Within PBE+U, Cr2 F1 O3 [Amm2] is found to have a largest atomic spin magnetic moment of 2.810 μB. O8 Si3 Ti1 [C2/m] (on the lattice of TiGe3O8) was studied in DFT (LDA), where its calculated band-gap energy equals 1.45 eV. Within DFT-PBE, rock-salt HfN is found to have an electronic density of states near the Fermi level (within about 0.2 eV) of 0.306 states/eV per atom and an average band velocity magnitude at E$_{F}$ of 10.84 10⁵ m/s. Al1 As1 Ga2 Sb2 [P3m1] was studied in DFT-PBEsol, where its calculated minimum vertical band gap equals 0.178 eV.